Computed values

InGaZnO4 (amorphous, quench rate = 3 K/ps), Zn atom (neighbours O at 1.92, 2.13 and 2.14 Å; H at 1.64 Å; nearest metal In at 2.95 Å; 1.64 Å from the defect) at an O vacancy holding one H (charge +1; as H on metal; the missing O was bonded to 1 In, 1 Ga and 2 Zn; nearest metals Zn at 1.8 Å, In at 2.2 Å, Zn at 2.3 Å, Zn at 3.0 Å and Ga at 3.1 Å) by LAK on r²SCAN geometries (remark: such values missed their lab check; a learned potential made the glass) => C_Q (e²qQ/h) of ⁶⁷Zn -30.2 MHz, quadrupolar asymmetry parameter η_Q 0.20